According to r2SCAN+rVV10, Sn3Se7 [P1] has a density of 5.56 g/cm³, an energy above competing phases of 12 meV/atom and a cohesive energy of 3.32 eV/atom.